Au2GeO3 [Cmc21]
functional: r²SCAN
remark: without scattering by electrons
r2SCAN-BTE κ_l ∥ a at 300 K: 4.71 W m-1 K-1
κ_L along b at 300 K (r2SCAN, phonon BTE): 3.05 W m-1 K-1
c-axis phonon thermal conductivity κ_ph at T = 300 K (Boltzmann transport equation, r²SCAN meta-GGA): 4.79 W m-1 K-1
isotopically pure average lattice thermal conductivity at 300 K (r2SCAN, BTE): 4.19 W m-1 K-1
r2SCAN-BTE phonon thermal conductivity at 300 K, maximised over all directions: 4.79 W m-1 K-1

PS2 [P21]
functional: r2SCAN+rVV10
r2SCAN-BTE κ_l ∥ a at 300 K: 1.59 W m-1 K-1
κ_L along b at 300 K (r2SCAN, phonon BTE): 0.97 W m-1 K-1
c-axis phonon thermal conductivity κ_ph at T = 300 K (Boltzmann transport equation, r²SCAN meta-GGA): 1.63 W m-1 K-1
r2SCAN BTE mean free path Λ_50 at 50% thermal conductivity accumulation at 300 K: 18.1 nm
isotopically pure average lattice thermal conductivity at 300 K (r2SCAN, BTE): 1.49 W m-1 K-1
four-phonon scattering fraction for heat-carrying modes at 300 K from the Boltzmann transport equation with r2SCAN: 8.9 %

NbCuO3 [C2/m]
functional: r²SCAN
r2SCAN-BTE κ_l ∥ a at 300 K: 1.91 W m-1 K-1
κ_L along b at 300 K (r2SCAN, phonon BTE): 1.41 W m-1 K-1
c-axis phonon thermal conductivity κ_ph at T = 300 K (Boltzmann transport equation, r²SCAN meta-GGA): 1.90 W m-1 K-1
r2SCAN BTE mean free path Λ_50 at 50% thermal conductivity accumulation at 300 K: 13.6 nm
isotopically pure average lattice thermal conductivity at 300 K (r2SCAN, BTE): 1.74 W m-1 K-1
four-phonon scattering fraction for heat-carrying modes at 300 K from the Boltzmann transport equation with r2SCAN: 19.0 %

MgLi2O2 [P-3m1]
functional: r²SCAN
r2SCAN-BTE κ_l ∥ a at 300 K: 19.62 W m-1 K-1
κ_L along b at 300 K (r2SCAN, phonon BTE): 19.62 W m-1 K-1
c-axis phonon thermal conductivity κ_ph at T = 300 K (Boltzmann transport equation, r²SCAN meta-GGA): 12.67 W m-1 K-1
r2SCAN BTE mean free path Λ_50 at 50% thermal conductivity accumulation at 300 K: 17.5 nm
isotopically pure average lattice thermal conductivity at 300 K (r2SCAN, BTE): 18.03 W m-1 K-1
four-phonon scattering fraction for heat-carrying modes at 300 K from the Boltzmann transport equation with r2SCAN: 8.7 %